Q: What does HISS + transition-state theory with a kT/h prefactor give for near-interfacial V_O in an amorphous HfO2/InGaZn4O7 bilayer, both layers amorphous (0.9 Å into the amorphous InGaZn4O7 from interface 2, total charge 0, reaction: the O vacancy + H2 → 2 H on its cations) (remark: one path at one site in one model; an end point may not be fully relaxed; more than one step, with one saddle converged; not checked against measurements)?
A: The log₁₀ of the forward reaction rate (s⁻¹) including zero-point energy at 125 °C is 8.0, the log₁₀ of the forward reaction rate (s⁻¹) including zero-point energy at 400 °C is 10.3, the log10 k_−1 (k_−1 in s⁻¹, reverse step, ZPE-corrected) at 125 °C is 0.5 and the log10 k_−1 (k_−1 in s⁻¹, reverse step, ZPE-corrected) at 400 °C is 5.8.

Task: estimate the HISS + transition-state theory with a kT/h prefactor result for a •Si≡O_3 centre near the Si(001)/SiO2 interface (model 3) (3.6 Å into the amorphous SiO2 from interface 2, total charge 0, reaction: Si• + H2 → Si-H + H) (remark: one path at one site in one model; the same calculation in HSE06 missed its lab check).
Answer: log₁₀ of the forward reaction rate (s⁻¹) including zero-point energy at 125 °C 8.5, log₁₀ of the forward reaction rate (s⁻¹) including zero-point energy at 400 °C 10.5, log10 k_−1 (k_−1 in s⁻¹, reverse step, ZPE-corrected) at 125 °C 10.5 and log10 k_−1 (k_−1 in s⁻¹, reverse step, ZPE-corrected) at 400 °C 11.7

Q: What does HISS + transition-state theory with a kT/h prefactor give for a Si3≡Si• dangling bond near the HfSiO4/Si(001) interface (0.6 Å into the Si from interface 1, the upper (001) face of Si against HfSiO4, total charge 0, reaction: Si• + H2 → Si-H + H) (remark: one path at one site in one model; the released atom ends up bonded, not free; the same calculation in HSE06 missed its lab check)?
A: The log₁₀ of the forward reaction rate (s⁻¹) including zero-point energy at 125 °C is 1.1 and the log₁₀ of the forward reaction rate (s⁻¹) including zero-point energy at 400 °C is 6.1.

Q: What does RPBE + transition-state theory with a kT/h prefactor give for near-interfacial V_O in an amorphous SiO2/InGaZnO4 bilayer, both layers amorphous (5.9 Å into the amorphous SiO2 from interface 2, total charge 0, reaction: Si-Si + H2 → Si-H + H-Si) (remark: one path at one site in one model; may include a change elsewhere in the stack; not checked against measurements)?
A: The log₁₀ of the forward reaction rate (s⁻¹) including zero-point energy at 125 °C is -21.0, the log₁₀ of the forward reaction rate (s⁻¹) including zero-point energy at 400 °C is -6.9, the log10 k_−1 (k_−1 in s⁻¹, reverse step, ZPE-corrected) at 125 °C is -8.5 and the log10 k_−1 (k_−1 in s⁻¹, reverse step, ZPE-corrected) at 400 °C is 0.5.

Q: What does RPBE + transition-state theory with a kT/h prefactor give for a vacant O site near the interface of SiO2 on the (001) surface of Si0.75Ge0.25 strained to Si (2.0 Å into the amorphous SiO2 from interface 1, total charge 0, reaction: Si-Si + H2O → Si-OH + H-Si) (remark: one path at one site in one model; not checked against measurements)?
A: The log₁₀ of the forward reaction rate (s⁻¹) including zero-point energy at 125 °C is 0.5, the log₁₀ of the forward reaction rate (s⁻¹) including zero-point energy at 400 °C is 5.8, the log10 k_−1 (k_−1 in s⁻¹, reverse step, ZPE-corrected) at 125 °C is -10.0 and the log10 k_−1 (k_−1 in s⁻¹, reverse step, ZPE-corrected) at 400 °C is -0.4.

Q: What does RPBE + transition-state theory with a kT/h prefactor give for intact Zn–O bond near the amorphous HfO2/amorphous In3GaZn2O8 interface (0.9 Å into the amorphous HfO2 from interface 1, total charge 0, reaction: among the atoms of Zn-O + HF, a step that breaks O-H and Hf-O and forms Zn-O, O-Hf and O-H) (remark: one path at one site in one model; a more direct path may be much lower; more than one step, with one saddle converged; not checked against measurements)?
A: The log₁₀ of the forward reaction rate (s⁻¹) including zero-point energy at 125 °C is 0.4, the log₁₀ of the forward reaction rate (s⁻¹) including zero-point energy at 400 °C is 5.7, the log10 k_−1 (k_−1 in s⁻¹, reverse step, ZPE-corrected) at 125 °C is -6.1 and the log10 k_−1 (k_−1 in s⁻¹, reverse step, ZPE-corrected) at 400 °C is 1.9.

Task: estimate the HSE06 + transition-state theory with a kT/h prefactor result for a near-interface As dangling bond back-bonded to one Al, one Ga and one In in Al2O3/As-terminated In0.5Ga0.5As(001) (1.1 Å into the In0.5Ga0.5As from interface 1, the upper As-terminated (001) face of In0.5Ga0.5As against Al2O3, total charge 0, reaction: As-H → bare As + H in a nearby bond) (remark: one path at one site in one model; the bonds that change differ from those named; not checked against measurements).
Answer: log₁₀ of the forward reaction rate (s⁻¹) including zero-point energy at 125 °C -2.3, log₁₀ of the forward reaction rate (s⁻¹) including zero-point energy at 400 °C 4.1, log10 k_−1 (k_−1 in s⁻¹, reverse step, ZPE-corrected) at 125 °C 8.0 and log10 k_−1 (k_−1 in s⁻¹, reverse step, ZPE-corrected) at 400 °C 10.3

Q: What does HISS + transition-state theory with a kT/h prefactor give for near-interfacial V_O in an amorphous Al2O3/In3GaZn2O8 bilayer, both layers amorphous (1.4 Å into the amorphous Al2O3 from interface 2, total charge 0, reaction: the O vacancy + H2 → 2 H on its cations) (remark: one path at one site in one model; the reactants have a lower arrangement; not checked against measurements)?
A: The log₁₀ of the forward reaction rate (s⁻¹) including zero-point energy at 125 °C is 2.7 and the log₁₀ of the forward reaction rate (s⁻¹) including zero-point energy at 400 °C is 7.1.

Task: estimate the RPBE + transition-state theory with a kT/h prefactor result for an O vacancy near the interface of amorphous HfO2 on amorphous InGaZnO4 (2.6 Å into the amorphous InGaZnO4 from interface 2, total charge 0, reaction: the O vacancy + H2 → 2 H on its cations) (remark: one path at one site in one model; not checked against measurements).
Answer: log₁₀ of the forward reaction rate (s⁻¹) including zero-point energy at 125 °C 7.1, log₁₀ of the forward reaction rate (s⁻¹) including zero-point energy at 400 °C 9.7, log10 k_−1 (k_−1 in s⁻¹, reverse step, ZPE-corrected) at 125 °C 4.2 and log10 k_−1 (k_−1 in s⁻¹, reverse step, ZPE-corrected) at 400 °C 8.0

Task: estimate the r2SCAN+rVV10 + transition-state theory with a kT/h prefactor result for a regular Hf-O bond near the interface of orthorhombic Hf0.5Zr0.5O2(100) on amorphous SiO2 (0.2 Å into the orthorhombic Hf0.5Zr0.5O2 from interface 1, total charge 0, reaction: Hf-O + H2 → Hf-H + H-O) (remark: one path at one site in one model; not checked against measurements).
Answer: log₁₀ of the forward reaction rate (s⁻¹) including zero-point energy at 125 °C -19.4, log₁₀ of the forward reaction rate (s⁻¹) including zero-point energy at 400 °C -6.0, log10 k_−1 (k_−1 in s⁻¹, reverse step, ZPE-corrected) at 125 °C -10.3 and log10 k_−1 (k_−1 in s⁻¹, reverse step, ZPE-corrected) at 400 °C -0.6

Q: What does HSE06 + transition-state theory with a kT/h prefactor give for an O vacancy near the interface of SiO2 on the polar faces of GaN (0.7 Å into the amorphous SiO2 from interface 1, the Ga face, (0001), of GaN against SiO2, total charge +1, reaction: H in the O vacancy → the vacancy + H on a nearby anion) (remark: one path at one site in one model; not checked against measurements)?
A: The log₁₀ of the forward reaction rate (s⁻¹) including zero-point energy at 125 °C is -15.1, the log₁₀ of the forward reaction rate (s⁻¹) including zero-point energy at 400 °C is -3.4, the log10 k_−1 (k_−1 in s⁻¹, reverse step, ZPE-corrected) at 125 °C is -6.8 and the log10 k_−1 (k_−1 in s⁻¹, reverse step, ZPE-corrected) at 400 °C is 1.5.

Task: estimate the r2SCAN + transition-state theory with a kT/h prefactor result for a Ge3≡Ge• dangling bond near the Al2O3/Ge(001) interface (0.7 Å into the Ge from interface 1, the upper (001) face of Ge against Al2O3, total charge +1, reaction: Ge-H + H on an anion → bare Ge + H2) (remark: one path at one site in one model; an end point may not be fully relaxed; the reactants have a lower arrangement; not checked against measurements).
Answer: log₁₀ of the forward reaction rate (s⁻¹) including zero-point energy at 125 °C -12.9 and log₁₀ of the forward reaction rate (s⁻¹) including zero-point energy at 400 °C -2.1

Q: What does HSE06 + transition-state theory with a kT/h prefactor give for an O_3≡Si• defect near the interface of SiO2 on the polar faces of 4H-SiC (4.6 Å into the amorphous SiO2 from interface 1, the Si face, (0001), of 4H-SiC against SiO2, total charge 0, reaction: Si• + HF → Si-F + H) (remark: one path at one site in one model; the released atom ends up bonded, not free; an end point may not be fully relaxed; more than one step, with one saddle converged; the reactants have a lower arrangement; not checked against measurements)?
A: The log₁₀ of the forward reaction rate (s⁻¹) including zero-point energy at 125 °C is 3.2 and the log₁₀ of the forward reaction rate (s⁻¹) including zero-point energy at 400 °C is 7.4.

Task: estimate the HISS + transition-state theory with a kT/h prefactor result for a Si dangling bond (backed by three N) near the interface of Si3N4 on the polar faces of GaN (5.1 Å into the amorphous Si3N4 from interface 2, the N face, (000-1), of GaN against Si3N4, total charge 0, reaction: among the atoms of Si-H + NH3, a step that breaks Si-H, Si-H and N-H and forms Si-H, Si-H and H-N) (remark: one path at one site in one model; a more direct path may be much lower; not checked against measurements).
Answer: log₁₀ of the forward reaction rate (s⁻¹) including zero-point energy at 125 °C -8.9, log₁₀ of the forward reaction rate (s⁻¹) including zero-point energy at 400 °C 0.3, log10 k_−1 (k_−1 in s⁻¹, reverse step, ZPE-corrected) at 125 °C -8.9 and log10 k_−1 (k_−1 in s⁻¹, reverse step, ZPE-corrected) at 400 °C 0.3

Q: What does r2SCAN+rVV10 + transition-state theory with a kT/h prefactor give for a vacant O site near the amorphous HfO2/monolayer WS2 interface (2.1 Å into the amorphous HfO2 from interface 1, total charge +1, reaction: H in the O vacancy → the vacancy + H on a nearby anion) (remark: one path at one site in one model; not checked against measurements)?
A: The log₁₀ of the forward reaction rate (s⁻¹) including zero-point energy at 125 °C is -18.1 and the log₁₀ of the forward reaction rate (s⁻¹) including zero-point energy at 400 °C is -5.2.

Task: estimate the HSE06 + transition-state theory with a kT/h prefactor result for a Si dangling bond (backed by three Si, a centre of the Pb family) near the interface of Si4O5N2/Si(001) interface (0.9 Å into the Si from interface 1, total charge 0, reaction: Si-H + HF → Si-F + H2) (remark: one path at one site in one model; the reactants have a lower arrangement; not checked against measurements).
Answer: log₁₀ of the forward reaction rate (s⁻¹) including zero-point energy at 125 °C -3.5 and log₁₀ of the forward reaction rate (s⁻¹) including zero-point energy at 400 °C 3.4

Q: What does HISS + transition-state theory with a kT/h prefactor give for a Si dangling bond (backed by three Si) near the interface of HfO2 on Si(001) (0.7 Å into the Si from interface 2, the lower (001) face of Si against HfO2, total charge 0, reaction: Si• + NH3 → Si-NH2 + H) (remark: one path at one site in one model; the released atom ends up bonded, not free; more than one step, with one saddle converged; not checked against measurements)?
A: The log₁₀ of the forward reaction rate (s⁻¹) including zero-point energy at 125 °C is 1.3, the log₁₀ of the forward reaction rate (s⁻¹) including zero-point energy at 400 °C is 6.3, the log10 k_−1 (k_−1 in s⁻¹, reverse step, ZPE-corrected) at 125 °C is -1.7 and the log10 k_−1 (k_−1 in s⁻¹, reverse step, ZPE-corrected) at 400 °C is 4.5.

Task: estimate the HSE06 + transition-state theory with a kT/h prefactor result for Si dangling bond back-bonded to two N and one O near the Si2N2O/Si(001) interface (3.5 Å into the amorphous Si2N2O from interface 1, total charge +1, reaction: among the atoms of Si-H + H on an anion, a step that breaks O-H and forms H-H) (remark: one path at one site in one model; a more direct path may be much lower; the H2 is bound to the site; not checked against measurements).
Answer: log₁₀ of the forward reaction rate (s⁻¹) including zero-point energy at 125 °C 5.7 and log₁₀ of the forward reaction rate (s⁻¹) including zero-point energy at 400 °C 8.9

Task: estimate the RPBE + transition-state theory with a kT/h prefactor result for a near-interface Ge dangling-bond defect (three Ge–Ge back bonds) in the nitrided GeO2/Ge(001) stack (0.9 Å into the Ge from interface 2, total charge 0, reaction: Ge• + H2 → Ge-H + H) (remark: one path at one site in one model; the released atom ends up bonded, not free; not checked against measurements).
Answer: log₁₀ of the forward reaction rate (s⁻¹) including zero-point energy at 125 °C -8.7, log₁₀ of the forward reaction rate (s⁻¹) including zero-point energy at 400 °C 0.4, log10 k_−1 (k_−1 in s⁻¹, reverse step, ZPE-corrected) at 125 °C 4.3 and log10 k_−1 (k_−1 in s⁻¹, reverse step, ZPE-corrected) at 400 °C 8.0

Task: estimate the r2SCAN + transition-state theory with a kT/h prefactor result for Si• with Ge, O and Si back bonds near the interface of HfO2/SiO2 on Si0.5Ge0.5(001) coherently strained to Si (0.4 Å into the Si0.5Ge0.5 from interface 4, the lower (001) face of Si0.5Ge0.5 against SiO2, total charge +1, reaction: Si-H + H on an anion → bare Si + H2) (remark: one path at one site in one model; the reactants have a lower arrangement; the same calculation in HSE06 missed its lab check).
Answer: log₁₀ of the forward reaction rate (s⁻¹) including zero-point energy at 125 °C 6.0 and log₁₀ of the forward reaction rate (s⁻¹) including zero-point energy at 400 °C 9.0

Q: What does HISS + transition-state theory with a kT/h prefactor give for an O vacancy near the interface of amorphous HfO2 on amorphous InGa3Zn2O8 (0.2 Å into the amorphous HfO2 from interface 1, total charge +2, reaction: H in the O vacancy + H on a nearby anion → the vacancy + H2) (remark: one path at one site in one model; an end point may not be fully relaxed; the reactants have a lower arrangement; not checked against measurements)?
A: The log₁₀ of the forward reaction rate (s⁻¹) including zero-point energy at 125 °C is 10.5 and the log₁₀ of the forward reaction rate (s⁻¹) including zero-point energy at 400 °C is 11.7.

Q: What does r2SCAN + transition-state theory with a kT/h prefactor give for an O vacancy near the a-Al2O3/ZnO(11-20) interface (0.5 Å into the ZnO from interface 1, total charge +1, reaction: H in the O vacancy → the vacancy + H on a nearby anion) (remark: one path at one site in one model; not checked against measurements)?
A: The log₁₀ of the forward reaction rate (s⁻¹) including zero-point energy at 125 °C is -8.1, the log₁₀ of the forward reaction rate (s⁻¹) including zero-point energy at 400 °C is 0.7, the log10 k_−1 (k_−1 in s⁻¹, reverse step, ZPE-corrected) at 125 °C is 7.0 and the log10 k_−1 (k_−1 in s⁻¹, reverse step, ZPE-corrected) at 400 °C is 9.7.

Q: What does r2SCAN + transition-state theory with a kT/h prefactor give for V_O near the Al2O3/GaAs(001) interface (Ga-terminated GaAs) (2.5 Å into the amorphous Al2O3 from interface 1, the upper cation-terminated (001) face of GaAs against Al2O3, total charge +1, reaction: H in the O vacancy → the vacancy + H on a nearby anion) (remark: one path at one site in one model; may include a change elsewhere in the stack; not checked against measurements)?
A: The log₁₀ of the forward reaction rate (s⁻¹) including zero-point energy at 125 °C is -11.3 and the log₁₀ of the forward reaction rate (s⁻¹) including zero-point energy at 400 °C is -1.2.

Task: estimate the HISS + transition-state theory with a kT/h prefactor result for a Si dangling bond back-bonded to three N atoms near the interface of Si3N4 on the polar faces of Al0.25Ga0.75N (5.1 Å into the amorphous Si3N4 from interface 2, the N face, (000-1), of Al0.25Ga0.75N against Si3N4, total charge 0, reaction: Si-H + H′2 → Si-H′ + HH′) (remark: one path at one site in one model; not checked against measurements).
Answer: log₁₀ of the forward reaction rate (s⁻¹) including zero-point energy at 125 °C -18.9 and log₁₀ of the forward reaction rate (s⁻¹) including zero-point energy at 400 °C -5.7

Task: estimate the HISS + transition-state theory with a kT/h prefactor result for a Si dangling bond (backed by two O and one Ge) near the interface of SiO2 on Ge(001) (1.1 Å into the amorphous SiO2 from interface 2, total charge +1, reaction: Si-H + H in a bond of the channel → bare Si + H2) (remark: one path at one site in one model; the bonds that change differ from those named; more than one step, with one saddle converged; the same calculation in HSE06 missed its lab check).
Answer: log₁₀ of the forward reaction rate (s⁻¹) including zero-point energy at 125 °C -13.5, log₁₀ of the forward reaction rate (s⁻¹) including zero-point energy at 400 °C -2.5, log10 k_−1 (k_−1 in s⁻¹, reverse step, ZPE-corrected) at 125 °C -18.3 and log10 k_−1 (k_−1 in s⁻¹, reverse step, ZPE-corrected) at 400 °C -5.3

Q: What does HSE06 + transition-state theory with a kT/h prefactor give for near-interfacial V_O in an amorphous Al2O3/InGa3Zn2O8 bilayer, both layers amorphous (6.7 Å into the amorphous InGa3Zn2O8 from interface 2, total charge +1, reaction: H in the O vacancy → the vacancy + H on a nearby anion) (remark: one path at one site in one model; more than one step, with one saddle converged; not checked against measurements)?
A: The log₁₀ of the forward reaction rate (s⁻¹) including zero-point energy at 125 °C is -3.5 and the log₁₀ of the forward reaction rate (s⁻¹) including zero-point energy at 400 °C is 3.4.

Q: What does HSE06 + transition-state theory with a kT/h prefactor give for an O vacancy near the interface of Al2O3 on Al0.25Ga0.75N(0001) (2.7 Å into the amorphous Al2O3 from interface 1, the Ga face, (0001), of Al0.25Ga0.75N against Al2O3, total charge +1, reaction: H in the O vacancy → the vacancy + H on a nearby anion) (remark: one path at one site in one model; not checked against measurements)?
A: The log₁₀ of the forward reaction rate (s⁻¹) including zero-point energy at 125 °C is -16.3, the log₁₀ of the forward reaction rate (s⁻¹) including zero-point energy at 400 °C is -4.2, the log10 k_−1 (k_−1 in s⁻¹, reverse step, ZPE-corrected) at 125 °C is 10.6 and the log10 k_−1 (k_−1 in s⁻¹, reverse step, ZPE-corrected) at 400 °C is 11.8.

Q: What does HSE06 + transition-state theory with a kT/h prefactor give for a vacant O site near the interface of SiO2 on the (001) surface of Si0.5Ge0.5 strained to Si (0.9 Å into the Si0.5Ge0.5 from interface 1, total charge 0, reaction: Si-Si + H2 → Si-H + H-Si) (remark: one path at one site in one model; the reactants have a lower arrangement; not checked against measurements)?
A: The log₁₀ of the forward reaction rate (s⁻¹) including zero-point energy at 125 °C is -5.2 and the log₁₀ of the forward reaction rate (s⁻¹) including zero-point energy at 400 °C is 2.4.